DFT results

r2SCAN+rVV10 predicts that Cs₂LiSbS₄ [I4̄2m] has an εs of 7.4.
DFT-r2SCAN predicts that ordered K₀.₅Li₀.₅Br [Cmc2₁] has an εs of 6.0.
r2SCAN+rVV10 gives TlCl₃ [C2/m] an εs of 8.2.
DFT-PBEsol gives PbZrS₃ [Pnma] an εs of 30.4.
DFT-r2SCAN gives LuAlF₆ [P2₁/c] an εs of 5.3.
DFT-r2SCAN predicts that NaAlSiS₄ [I4̄] has an εs of 7.2.
r2SCAN+rVV10 gives LiBF₄ [Cmcm] an εs of 5.2.
DFT-r2SCAN predicts that Ca₃Zn₃Te₂O₁₂ garnet has an εs of 10.1.
r2SCAN+D4 predicts that Ta₂O₃(C₂O₄)₂ [Cmmm] has an εs of 16.1.
r2SCAN+D4 predicts that IBr [Cmcm] has an εs of 16.3.
DFT-r2SCAN predicts that ZrF₄ [P2₁/c] has an εs of 10.3.
DFT-r2SCAN predicts that LiNdTi₂O₆ [Pmc2₁] has an εs of 35.4. When Li0.5Nd0.5TiO3 (alloy) is measured, the static permittivity is 75 (ceramic, microwave frequency).
DFT-r2SCAN predicts that LiCN₂H [R3] has an εs of 5.4.
DFT-PBEsol predicts that BiTaO4 [C2/c] has an εs of 45.5. Experimentally, BiTaO4 (phase not stated) has a static permittivity of 43.5 (ceramic, microwave frequency).
DFT-r2SCAN gives K₃TbF₆ [R3] an εs of 5.5.
DFT-r2SCAN predicts that LiTbW₂O₈ [P2] has an εs of 26.4.
DFT-r2SCAN predicts that Na₄BN₂(N₃) [P2/m] has an εs of 7.1.
r2SCAN+rVV10 gives KLiTe [P4/nmm] an εs of 7.6.
r2SCAN+rVV10 gives Ba₂Cu₂HfSe₅ [C2/m] an εs of 27.2.
r2SCAN+rVV10 predicts that KMgP [P4/nmm] has an εs of 10.0.
DFT-r2SCAN predicts that K₂Li₂ZrTe₄ [C2/m] has an εs of 31.9.
DFT-r2SCAN predicts that BaLa2BeO5 [I4/mcm] has an εs of 25.6.
DFT-r2SCAN predicts that Rb6W2MoO12 [Fddd] has an εs of 5.2.
r2SCAN+rVV10 predicts that K₃AsSe₃ [P2₁3] has an εs of 7.7.
r2SCAN+rVV10 gives ordered KNaSe₁.₅S₁.₅ [P1] an εs of 9.2.
r2SCAN+rVV10 gives ScOI [C2/m] an εs of 16.1.
DFT-r2SCAN gives Na₂LiVS₄ [I4̄2m] an εs of 13.0.
r2SCAN+rVV10 gives NaSrSb [Pnma] an εs of 14.8.
r2SCAN+rVV10 predicts that K₂GeAs₂ [Ibam] has an εs of 10.4.
DFT-r2SCAN gives RbSiF5 [R32] an εs of 4.3.
DFT-r2SCAN predicts that Cs2PoSeS [Imm2] has an εs of 35.2.
DFT-r2SCAN gives Sc2O3 [R-3c] an εs of 19.0. In experiments on Sc2O3 (phase not stated), the static permittivity is 14 (single crystal, 298 K, 50 Hz to 50 kHz).